Computed values

1. (101) surface of α-cristobalite SiO2 with a single-silanol density of 4.9 nm⁻², C atom (in C6H15HfN2; bonded to 3 H and C; 2.5 Å above the adsorbate-free surface's top heavy atom) of the adsorbed product of the step O-Hf(NEtMe)3* → O-Hf(NEtMe)(NMeCHMe)* + HNEtMe (earlier: Hf(NEtMe)4 binds at O-H and loses NEtMe as HNEtMe), coverage 0.61 × 10¹⁴ cm⁻²: HSE06 ΔSCF on r²SCAN+rVV10 geometries (remark: its lab check passed, but had no case like this; the product may have lower forms) C 1s XPS binding energy referred to the vacuum level of the surface before adsorption and calibrated to a single measured peak 289.32 eV